formula	system	method	remark	electric field in the film perpendicular to the interfaces (positive in the polarisation direction) [MV/cm]
short-circuited VN(111)/Al0.86Sc0.14N(0001)/VN(111) capacitor with a wurtzite film and N-terminated electrodes	monodomain ordered-alloy ferroelectric (zigzag minority-cation chains) 8 cation layers thick, B1 VN constrained to its in-plane lattice, abrupt interfaces	LDA on r2SCAN+rVV10 geometries	not checked against measurements; an electrode reconstructed	0.8
a shorted capacitor of tetragonal (P4mm) PbTiO3 (001) between O-ended IrO2(110) electrodes	11 cation planes thick, ending in TiO2, rutile IrO2 strained to fit the film, abrupt single-domain model	r2SCAN+rVV10	not checked against measurements; an electrode reconstructed; a band edge is near the Fermi level in r2SCAN+rVV10, so carriers may spill into the film	-2.1
ferroelectric o-phase (Pca21) Hf0.5Zr0.5O2 (001) layer between two grounded Ti-terminated TiN (111) contacts	8 cation planes thick, ordered alloy, rock-salt TiN strained to fit the film, abrupt single-domain model, polarization counted from cubic fluorite, with V in place of all the outermost cations and 1/2 O added for each outermost cation at its top interface, polarized away from the top interface	RPBE on r2SCAN+rVV10 geometries	not checked against measurements; some inner layers became distorted; sensitive to spin	-8.6
a shorted capacitor of tetragonal (P4mm) PbZr0.5Ti0.5O3 (001) between Ir(001) electrodes	16 cation planes thick, ending in (Zr,Ti)O2 below and PbO above, ordered alloy, fcc Ir strained to fit the film, abrupt single-domain model, polarized toward the top interface	LDA on r2SCAN+rVV10 geometries	not checked against measurements	0.6